{"formula": "YSc₂N", "sg": "#166", "xc": "HSE06 hybrid DFT", "atomic volume [Å³ per atom]": 19.8}
{"formula": "Sc2RhNi", "sg": "P4/mmm", "xc": "vdW-DF-cx", "atomic volume [Å³ per atom]": 15.8}
{"formula": "chalcopyrite AuInTe₂", "xc": "DFT (PBEsol)", "remark": "without LO-TO splitting", "highest phonon wavenumber at q = 0 (without LO–TO splitting) [cm-1]": 165}
{"formula": "Fr₂CsRbPt₂H₄", "sg": "#38", "xc": "r2SCAN+SOC", "enthalpy of mixing ΔH_mix from the Amm2 end members Fr₃CsPt₂H₄ and CsRb₃Pt₂H₄ [meV/atom]": 5.030}
{"formula": "TiAuZn₂", "sg": "#225", "xc": "HSEsol+SOC", "atomic volume [Å³ per atom]": 14.7}
{"formula": "Ag₂PdSn", "sg": "#123", "xc": "r2SCAN meta-GGA", "atomic volume [Å³ per atom]": 17.7}
{"formula": "CoPdNi₄", "sg": "#156", "case": "+2.4% [112̄0] uniaxial strain, lateral dimensions fixed", "xc": "SCAN+rVV10", "density of states within about 0.2 eV of the Fermi energy [states/eV per atom]": 0.919, "electron spin polarization in an energy window around E_F [%]": -65.63, "largest local spin magnetic moment μ_spin [μ_B]": 2.011}
{"formula": "W2P", "sg": "I4/mcm", "case": "on the lattice of W2B", "xc": "HSE12s", "remark": "without LO-TO splitting", "highest phonon wavenumber at q = 0 (without LO–TO splitting) [cm-1]": 523}
{"formula": "InB₃N₄", "sg": "#115", "xc": "r2SCAN meta-GGA", "formation energy [eV atom⁻¹]": -0.55}
{"formula": "Mg2ZrO4", "sg": "C2/m", "xc": "DFT-LDA", "lowest Γ-point phonon frequency excluding acoustic modes (imaginary reported as negative) [cm-1]": 155.3}
{"formula": "Zn2SiO4-III", "sg": "Pnma", "case": "+1.5% shear strain between [001] and [010]", "xc": "DD-RSH-CAM", "calculated band-gap energy [eV]": 7.09, "experimental value": "unstrained Zn2SiO4 (willemite, R-3): band gap 5.4 eV"}
{"formula": "VCuAl₂", "sg": "#123", "case": "keeping the VPtAl₂ lattice", "xc": "DFT (PBEsol)", "density of states within about 0.2 eV of the Fermi energy [states/eV per atom]": 0.463, "Fermi-surface average of v_F [10⁵ m/s]": 3.571, "direction-averaged ω_p [eV]": 3.974, "ω_p (basal plane) [eV]": 3.809, "Drude plasma frequency for light polarized along c [eV]": 4.285, "ρ_0λ averaged over transport directions [10⁻¹⁶ Ω m²]": 16.56}